r²SCAN predicts that Co2Pt3Cd [P4/mmm] has a theoretical density of 15.53 g/cc, an E_hull (compound itself excluded from the hull) of 42 meV atom⁻¹, an energy of cohesion of 4.78 eV per atom and a Fermi-level density of states of 0.65 per eV per atom.
r²SCAN predicts that Ca4Nb2O9 [P-3c1] (without spin polarization) has a theoretical density of 4.04 g/cc and an energy of cohesion of 6.35 eV per atom.
r²SCAN gives Be2Ga2Al4O11 [C2/c] a theoretical density of 4.49 g/cc, an E_hull (compound itself excluded from the hull) of 80 meV atom⁻¹ and an energy of cohesion of 5.95 eV per atom.
r²SCAN gives BaLa2Co5NiSi6 [I-4m2] a theoretical density of 6.02 g/cc, an E_hull (compound itself excluded from the hull) of 20 meV atom⁻¹, an energy of cohesion of 5.00 eV per atom and a Fermi-level density of states of 0.48 per eV per atom.
r2SCAN+U gives TaVO4 [I41md] a theoretical density of 7.38 g/cc and an E_hull (compound itself excluded from the hull) of -46 meV atom⁻¹.
r²SCAN gives Lu2YN3 [Immm] a theoretical density of 9.68 g/cc, an E_hull (compound itself excluded from the hull) of 10 meV atom⁻¹ and an energy of cohesion of 6.55 eV per atom.
r²SCAN predicts that LiSb(PO4)2 [C2/m] has a theoretical density of 3.50 g/cc and an energy of cohesion of 4.93 eV per atom.
r2SCAN+rVV10 gives LaAuSe [P63/mmc] a theoretical density of 9.36 g/cc, an E_hull (compound itself excluded from the hull) of 162 meV atom⁻¹, an energy of cohesion of 5.03 eV per atom and a Fermi-level density of states of 0.14 per eV per atom.
r2SCAN+U gives MgAl2TiO6 [R3] a theoretical density of 3.98 g/cc.
r²SCAN predicts that TiNbC2 [R-3m] has a theoretical density of 6.39 g/cc, an E_hull (compound itself excluded from the hull) of 7 meV atom⁻¹, an energy of cohesion of 7.43 eV per atom and a Fermi-level density of states of 0.30 per eV per atom.
r²SCAN predicts that CoNiBeAl [F-43m] has a theoretical density of 6.21 g/cc, an E_hull (compound itself excluded from the hull) of 63 meV atom⁻¹, an energy of cohesion of 4.63 eV per atom and a Fermi-level density of states of 0.26 per eV per atom.
r2SCAN+rVV10 predicts that Ni3Bi2S2 [I213] has a theoretical density of 8.72 g/cc, an E_hull (compound itself excluded from the hull) of -21 meV atom⁻¹, an energy of cohesion of 4.05 eV per atom and a Fermi-level density of states of 0.24 per eV per atom. Experimentally, Ni3Bi2S2 (parkerite, Pmc21) has a density of 8.4 g/cm³.
r²SCAN gives GaSbTe [Pnma] a theoretical density of 5.33 g/cc, an E_hull (compound itself excluded from the hull) of 123 meV atom⁻¹ and an energy of cohesion of 2.73 eV per atom.
GGA-PBEsol predicts that Nb2ReRuAu2 [Pmma] has a theoretical density of 14.85 g/cc, an E_hull (compound itself excluded from the hull) of 65 meV atom⁻¹ and a Fermi-level density of states of 0.41 per eV per atom.
r2SCAN+rVV10 predicts that CdSb2O6 [P42/mnm] has a theoretical density of 6.85 g/cc and an energy of cohesion of 4.23 eV per atom.
r²SCAN gives CaRuSi [P4/nmm] a theoretical density of 4.68 g/cc, an E_hull (compound itself excluded from the hull) of -66 meV atom⁻¹, an energy of cohesion of 5.07 eV per atom and a Fermi-level density of states of 0.32 per eV per atom.
r²SCAN predicts that Nb9Ga4C8 [R-3m] has a theoretical density of 7.35 g/cc, an E_hull (compound itself excluded from the hull) of 15 meV atom⁻¹, an energy of cohesion of 6.74 eV per atom and a Fermi-level density of states of 0.31 per eV per atom.
r2SCAN+rVV10 predicts that LaCuBi2 [P4/nmm] has a theoretical density of 9.77 g/cc, an E_hull (compound itself excluded from the hull) of 5 meV atom⁻¹, an energy of cohesion of 4.02 eV per atom and a Fermi-level density of states of 0.31 per eV per atom.
r2SCAN+rVV10 gives BaTa2S4 [Pbcm] a theoretical density of 6.81 g/cc, an E_hull (compound itself excluded from the hull) of -3 meV atom⁻¹ and an energy of cohesion of 6.10 eV per atom.
r²SCAN predicts that YScMg14 [Cm] has a theoretical density of 2.09 g/cc, an E_hull (compound itself excluded from the hull) of 28 meV atom⁻¹, an energy of cohesion of 2.01 eV per atom and a Fermi-level density of states of 0.52 per eV per atom.
r²SCAN gives SrLa2O4 [I-42d] a theoretical density of 6.64 g/cc and an energy of cohesion of 6.42 eV per atom.
r²SCAN predicts that Zr2(CN2)N2 [P-3m1] has a theoretical density of 4.73 g/cc, an E_hull (compound itself excluded from the hull) of -75 meV atom⁻¹ and an energy of cohesion of 6.73 eV per atom.
r²SCAN gives Zr3Te [P42/n] a theoretical density of 7.27 g/cc, an E_hull (compound itself excluded from the hull) of 13 meV atom⁻¹, an energy of cohesion of 5.40 eV per atom and a Fermi-level density of states of 0.75 per eV per atom.
r²SCAN predicts that HfTa2C2 [P-3m1] has a theoretical density of 14.01 g/cc, an E_hull (compound itself excluded from the hull) of 119 meV atom⁻¹, an energy of cohesion of 8.24 eV per atom and a Fermi-level density of states of 0.34 per eV per atom.
r²SCAN predicts that Ni2Pt [Immm] has a theoretical density of 14.04 g/cc, an E_hull (compound itself excluded from the hull) of 15 meV atom⁻¹, an energy of cohesion of 5.08 eV per atom and a Fermi-level density of states of 1.12 per eV per atom.
r²SCAN predicts that Nd6Cu16Al7 [Fm-3m] has a theoretical density of 7.05 g/cc, an E_hull (compound itself excluded from the hull) of 38 meV atom⁻¹ and a Fermi-level density of states of 0.56 per eV per atom.
r²SCAN predicts that TaNi5Be2 [Cmmm] has a theoretical density of 9.45 g/cc, an E_hull (compound itself excluded from the hull) of 262 meV atom⁻¹, an energy of cohesion of 4.99 eV per atom and a Fermi-level density of states of 0.52 per eV per atom.
r²SCAN predicts that Ni2Pt8Cu3Zn2Al [P4/mmm] has a theoretical density of 15.43 g/cc, an E_hull (compound itself excluded from the hull) of 15 meV atom⁻¹, an energy of cohesion of 4.98 eV per atom and a Fermi-level density of states of 0.48 per eV per atom.
r2SCAN+U+rVV10 gives CuMg(OH)4 [P-1] a theoretical density of 3.04 g/cc and an E_hull (compound itself excluded from the hull) of 47 meV atom⁻¹.
vdW-DF3-opt2 gives KBa(NH)(NH2) [P21/m] a theoretical density of 3.33 g/cc and an E_hull (compound itself excluded from the hull) of 31 meV atom⁻¹.
r²SCAN gives RbSc2Hf5N8 [P-3m1] a theoretical density of 9.65 g/cc, an E_hull (compound itself excluded from the hull) of 110 meV atom⁻¹, an energy of cohesion of 6.70 eV per atom and a Fermi-level density of states of 0.16 per eV per atom.
r²SCAN gives Ag2MgSiSe3S [Cm] a theoretical density of 4.61 g/cc, an E_hull (compound itself excluded from the hull) of 53 meV atom⁻¹ and an energy of cohesion of 3.47 eV per atom.